First-principles data

* Fe$_{6}$CoGe (space group R$\bar{3}$m): r2SCAN, with independent particles k$_{film}$(193 nm) 1.65, film RI at 193 nm 1.61
* Hf$_{2}$ZrPb (space group Cmcm): r2SCAN, with independent particles k$_{film}$(193 nm) 2.59, film RI at 193 nm 1.59, thickness giving an optical density (OD) of 3 at a wavelength of 193 nm 42 nm
* Sr$_{3}$Ga$_{3}$TaSi$_{2}$O$_{14}$ (space group P321): r2SCAN with the gap of HSE06, with independent particles k$_{film}$(193 nm) 0.21, film RI at 193 nm 2.24
* Ti2SiAsTe2 (space group P-4m2): r2SCAN+rVV10, with independent particles k$_{film}$(193 nm) 2.07, film RI at 193 nm 1.57, thickness giving an optical density (OD) of 3 at a wavelength of 193 nm 52 nm
* Ca9In3O2 (space group P-3m1): r2SCAN, with independent particles k$_{film}$(193 nm) 1.54, film RI at 193 nm 0.96
* hexagonal Sb$_{2}$Te: r2SCAN+D4, with independent particles k$_{film}$(193 nm) 1.49, film RI at 193 nm 1.04
* pseudowollastonite-type SrSiO$_{3}$: r2SCAN with the gap of HSE06, with independent particles k$_{film}$(193 nm) 0.00, film RI at 193 nm 1.79
* Sr$_{3}$SiO$_{5}$ (space group I4/mcm): r2SCAN with the gap of HSE06, with independent particles k$_{film}$(193 nm) 0.05, film RI at 193 nm 2.16
* Ho$_{10}$Pb$_{4}$C$_{3}$ (space group I4/mmm): r2SCAN, with independent particles k$_{film}$(193 nm) 1.90, film RI at 193 nm 0.99
* ScTi3N4 (space group Cmmm): r2SCAN, with independent particles k$_{film}$(193 nm) 1.91, film RI at 193 nm 2.34, thickness giving an optical density (OD) of 3 at a wavelength of 193 nm 54 nm
* CsAuP (space group Cmce): r2SCAN+rVV10 with the gap of HSE06, with independent particles k$_{film}$(193 nm) 1.70, film RI at 193 nm 1.52
* Mg$_{3}$Ga$_{2}$Si$_{2}$ (space group Immm): r2SCAN, with independent particles k$_{film}$(193 nm) 2.28, film RI at 193 nm 0.53, thickness giving an optical density (OD) of 3 at a wavelength of 193 nm 51 nm
* In3Se2 (space group R-3m): r2SCAN+rVV10, with independent particles k$_{film}$(193 nm) 1.69, film RI at 193 nm 1.19, thickness giving an optical density (OD) of 3 at a wavelength of 193 nm 66 nm
* MgZr2Ag (space group P4mm): r2SCAN, with independent particles k$_{film}$(193 nm) 1.83, film RI at 193 nm 1.22, thickness giving an optical density (OD) of 3 at a wavelength of 193 nm 61 nm
* MnCo2Al4 (space group I4/mmm): r2SCAN, with independent particles k$_{film}$(193 nm) 2.57, film RI at 193 nm 1.69
* GeAs$_{2}$Te$_{4}$ (space group R$\bar{3}$m): r2SCAN with the gap of HSE06, with independent particles k$_{film}$(193 nm) 1.45, film RI at 193 nm 1.28
* IrBi3 (space group Im-3): r2SCAN, with independent particles k$_{film}$(193 nm) 2.09, film RI at 193 nm 1.11, thickness giving an optical density (OD) of 3 at a wavelength of 193 nm 54 nm
* SrAg$_{2}$MnV$_{2}$O$_{8}$ (space group C2/c): r2SCAN+U with the gap of HSE06, with independent particles k$_{film}$(193 nm) 0.93, film RI at 193 nm 2.26
* TiW$_{2}$Re (space group F$\bar{4}$3m): r2SCAN, with independent particles k$_{film}$(193 nm) 3.34, film RI at 193 nm 1.38, thickness giving an optical density (OD) of 3 at a wavelength of 193 nm 32 nm
* LiTl (space group Fd-3m): r2SCAN, with independent particles k$_{film}$(193 nm) 1.62, film RI at 193 nm 0.42, thickness giving an optical density (OD) of 3 at a wavelength of 193 nm 74 nm
* IrAl$_{3}$ (space group P6$_{3}$/mmc): r2SCAN, with independent particles k$_{film}$(193 nm) 2.98, film RI at 193 nm 2.32, thickness giving an optical density (OD) of 3 at a wavelength of 193 nm 34 nm
* cubic perovskite BaMoO$_{3}$ (space group Pm$\bar{3}$m): r2SCAN, with independent particles k$_{film}$(193 nm) 0.69, film RI at 193 nm 2.03, thickness giving an optical density (OD) of 3 at a wavelength of 193 nm 151 nm
* MgMo$_{2}$O$_{4}$ (space group Fd$\bar{3}$m): r2SCAN+U with the gap of HSE06, with independent particles k$_{film}$(193 nm) 0.88, film RI at 193 nm 2.76
* Co24Pt5 (space group I-43m): r2SCAN, with independent particles k$_{film}$(193 nm) 1.64, film RI at 193 nm 1.15